Computed values

According to GGA-PBEsol, AsAuRb2 (Cmcm) (at the lattice parameters of Cs2AuAs) (remark: without LO-TO splitting) has a highest zone-center phonon frequency of 200 cm-1.